Computed values

## InCs2AsCl6 in No. 225, gap: HSE06, wavelength: 589, thickness: 500
an independent-particle absorption spectrum (r2SCAN+rVV10, shifted to HSE06's gap) results
remark: on HSE06's gap
absorption coefficient at 589 nm: 31.51 per μm
limiting solar efficiency of a film 500 nm thick: 16.2 %
refractive index at 589 nm: 2.83
birefringence at 589 nm: 0.000